Calculated properties

DFT-r2SCAN run on RbSnSb (R3m), with the lattice vectors of RbSnAs finished: mean nearest-neighbour distance = 3.068 Å, average distance from the Sb site to its 3 nearest neighbors = 2.819 Å